We ran r2SCAN+rVV10 on OH on H-covered GaN(0001) where H occupies 3/4 of the top-layer Ga atoms (coverage 0.95 per nm², reacted: OH2 (with H from the surface, on Ga)) (remark: not checked against measurements; the slab has an unscreened polarization field; other products may be lower) and found that its energy change on reactive adsorption of the gas-phase molecule (negative if exothermic) is -3.10 eV.
We ran ωB97M-V//r2SCAN+rVV10 on BCl3 on alpha-Al2O3(0001) bearing 5.1 singly coordinated OH and 5.1 bridging OH per nm² (coverage 0.73 per nm², reacted: split into BCl2 (on O) and Cl (on Al), 1 B-Cl bond opened) (remark: not checked against measurements; other products may be lower) and found that its energy change on reactive adsorption of the gas-phase molecule (negative if exothermic) is -2.31 eV.
When Hf(NEtMe)4 adsorbed on hydroxylated bixbyite In2O3(111), with 3.4 bridging OH per nm² (coverage 0.56 per nm², reacted: HfC12H33N4 (with H from the surface, on O)) is calculated with RPBE-D3//r2SCAN+rVV10 (remark: not checked against measurements; other products may be lower), the energy change on reactive adsorption of the gas-phase molecule (negative if exothermic) is -1.87 eV.